Computed values

- (001) surface of Al-containing Si at +1.5% strain and a relative H chemical potential of −0.12 eV: r2SCAN meta-GGA specific surface energy 0.412 J/m^2, surface-clearing potential -1.07 eV, averaged surface stress 0.218 N/m, distance to the nearest phase boundary 0.065 eV